Q: What does r2SCAN+SOC give for a Vac_Ag⁰ center (site 2 of 2) in rhombohedral Ag4GeSb3Te8 (R-3m) (32-atom cell, from the pure elements) (remark: doubtful: it includes the strain energy of another functional's geometry)?
A: The E_f is -0.1 eV.

Q: What does HISS give for MgAgSb (I-4c2)?
A: The DOS within ~0.4 eV of E_F is 0.026 states/eV per atom.

Q: What does rVV10 give for an I_S center (site 1 of 5) in trigonal ZrSn3S5Te3 (P3m1) (1 in 15)?
A: The DOS within ~0.4 eV of E_F is 0.374 states/eV per atom.

Q: What does r2SCAN+D3(BJ) give for the (001) surface plane of cubic RhAsS (P213) (8.6 Å film)?
A: The electron affinity is 4.9 eV.

Task: estimate the MACE-MPA-0 (machine-learned potential) result for a Vac_Mo⁰ center in hexagonal titanium niobium molybdenum nitride (TiNbMo2N4) (P-6m2) (32-atom cell, from the pure elements).
Answer: E_f 1.5 eV

Q: What does PBEsol give for the (110) surface plane of tetragonal Ta-Mo compound Ta2Mo3 (P4/mmm) (4.5 Å film)?
A: The surface energy is 3.1 J/m2.

Task: estimate the HSE12 result for Al2Se2Te (I41md).
Answer: calculated maximum bandgap in the neighbourhood of the Fermi energy 3.611 eV and calculated energy of the lowest unoccupied state relative to the highest occupied state 3.611 eV

Task: estimate the r2SCAN+rVV10 result for monoclinic ordered Sn0.5Ge0.5Se0.5Te0.5 (Pm).
Answer: calculated energy band gap 0.6 eV

Task: estimate the r2SCAN+SOC result for tetragonal Ta-Ru-Rh compound TaRu2Rh (P4/mmm).
Answer: DOS within ~0.4 eV of E_F 0.904 states/eV per atom

Task: estimate the PBEsol result for L1₁-ordered PtCu.
Answer: cell parameter a 2.703 Å and cell length c 12.66 Å
Experimentally, it has a = 2.7, c = 12.9 Å (L1_1 (rhombohedral, ordered)).

Q: What does MS1 give for the (100) surface plane of tetragonal NpAsS (P4/nmm) (5.7 Å film)?
A: The ionization energy is 4.0 eV.

Q: What does LDA give for the (100) surface plane of monoclinic AcHO2 (P21/m) (17.3 Å film) (remark: doubtful: it includes the strain energy of another functional's geometry)?
A: The surface energy is 0.6 J/m2.

Q: What does PBEsol give for a Ti_Sc center in cubic Sc-Co compound ScCo (Pm-3m) (1 in 16) (remark: doubtful: the moment doesn't fit the electron count, so bands are partly filled on this k-mesh)?
A: The cell spin magnetic moment is 3.217 Bohr magnetons and the maximum local spin moment is 0.344 Bohr magnetons.

Q: What does PBEsol give for a two-dimensional structure of monoclinic NiC4N2H8O4 (C2/m) (1 layer)?
A: The electron affinity is 3.5 eV.

Task: estimate the LDA (VWN) result for tetragonal lanthanum zirconium arsenide (LaZrAs) (P4/nmm).
Answer: DOS within ~0.2 eV of E_F 0.878 states/eV per atom

Task: estimate the r2SCAN+rVV10 result for a two-dimensional structure of monoclinic TiSn3S3Se5 (Pm) (1 layer) (remark: doubtful).
Answer: ionization energy 6.4 eV

Task: estimate the HISS result for monoclinic Sr5N2S2 (C2/m).
Answer: calculated minimum direct band gap 2.178 eV

Task: estimate the r²SCAN result for the (10-11) surface of Fe7Pt6 (R-3m) (4.1 Å film).
Answer: DOS within ~0.2 eV of E_F 0.892 states/eV per atom, spin polarization P close to the Fermi level -61.47 % and maximum local spin moment 3.311 Bohr magnetons

Task: estimate the r2SCAN+SOC result for Bi substituting for Se (site 2 of 3) in a sheet of NiTa2Se6 (1 in 18) (remark: doubtful).
Answer: work function Φ 5.0 eV

Q: What does PET-MAD-S 1.6 (machine-learned potential) give for Si substituting for Al in Ga2AlPAs2 (C2) (1 in 6)?
A: The substitution energy E_sub is 1.1 eV.

Task: estimate the HSE06 result for orthorhombic Sr3SeTe2 (Immm).
Answer: calculated energy band gap 2.5 eV

Task: estimate the r²SCAN result for a Sb_As center (5-fold site) in tetragonal ordered Hf0.5Zr0.5GeAs (P4mm) (1 in 8).
Answer: substitution energy E_sub 0.8 eV

Task: estimate the HSE06 result for the (11-20) surface of Ti2GaC MAX phase (P63/mmc) (6.1 Å film) (remark: doubtful: it includes the strain energy of another functional's geometry).
Answer: surface energy 2.6 J/m2

Task: estimate the PBEsol+DMFT result for an In_Ge center in CuAl2-type FeGe2 (1 in 16).
Answer: max. long-lived d moment (PM state) 1.030 Bohr magnetons and maximum instantaneous local moment of a d shell 1.946 Bohr magnetons